DFT results

Formula	Symmetry	Functional	Result
Ag₂ZnPbTe₄	I-42m	r2SCAN	density of states within about 0.2 eV of the Fermi energy 0.309 states/eV per atom
Ti₂ZrNi₄Sb₄	I-42m	PET-OMat-S (machine-learned potential)	B0 106 GPa